According to PBEsol ΔSCF on r2SCAN+rVV10 geometries, a C atom (in C5H15N2O3Sn; bonded to 3 H and O) of the adsorbed product of the step O-SnMe(NMe2)2* + O3 → O-Sn(NMe2)2(OOOMe)* (earlier: SnMe(NMe2)3 binds at O-H and loses NMe2 as HNMe2) on α-cristobalite SiO2(101) with 4.9 single silanols per nm² (coverage 0.61 per nm²) (remark: its lab check passed, but had no case like this; the product may have lower forms) has a BE(C 1s) relative to E_vac of the surface prior to adsorption (single-line experimental calibration) of 291.85 eV. According to PBEsol ΔSCF on r2SCAN+rVV10 geometries, a C atom (bonded to 3 H and C; one of 2 alike) of intact adsorbed acetone on F-terminated m-HfO2(-111) (18.3 F nm⁻²) (at a coverage of 0.76/nm²) (remark: its lab check passed, but had no case like this; the surface is metastable, as it has a lower form; a bond of the surface opens) has a BE(C 1s) relative to E_vac of the surface prior to adsorption (single-line experimental calibration) of 291.57 eV.